First-principles data

Al2GaN3 (I4/mmm) (+1% [100] uniaxial strain) was studied in PBEsol, where its c equals 12.29 Å, its density ρ equals 5.243 g cm⁻³, its average nearest-neighbor distance equals 2.025 Å, its shortest Ga–X distance (X in the first shell) equals 2.066 Å, its longest Ga bond length in the first coordination shell equals 2.081 Å and its mean lateral strain ε_lat equals -0.176 %.

Within PBE+D3(BJ), SiSn (P-6m2) is found to have a computed bandgap of 0.18 eV.